We ran r2SCAN on La6RuRhPt2 (space group R3) and found that its unscreened plasma frequency is 2.29 eV, its v_F,rms is 2.90 ×10⁵ m/s, its ρ·λ is 29.3 ×10⁻¹⁶ Ω m², its smallest intraband plasma frequency is 2.29 eV, its maximum plasma frequency is 2.30 eV and its ρ_0λ along the best axis is 28.7 ×10⁻¹⁶ Ω m².

When FePO4-II is calculated with r2SCAN+U, the energy offset ΔE to the next same-spin valence band is 0.15 eV.

When monoclinic Cs3Rb2AgCl6 (space group C2/m) is calculated with r2SCAN+rVV10 shifted to the HSE06 gap, the photon energy hν at the 1 per micron onset of direct absorption is 5.91 eV, the calculated absorption threshold measured from the band-gap energy is 1.21 eV, the photon energy hν at the 10 per micron onset of direct absorption is 6.49 eV, the direct contribution to the absorption coefficient at 589 nm is 0.00 per μm and the theoretical maximum power conversion efficiency of a 0.5 μm thick solar cell from direct absorption is 0.0 %.

We ran r2SCAN on tetragonal CeNi2Sn2 (space group I4/mmm) and found that its mean Bader effective charge Q_B of Ce is 1.53 e, its mean Bader effective charge Q_B of Ni is -0.49 e and its mean Bader effective charge Q_B of Sn is -0.27 e.